First-principles data

HSE06 run on cubic BaTiO3 in Pm-3m, at 4 GPa finished: theoretical Eg (direct) = 3.362 eV [experiment: BaTiO3 (Pm-3m) at ambient pressure: band gap = 3.41 eV (thermal gap from high-temperature equilibrium conductivity (above 600 C), conductivity minimum vs PO2)]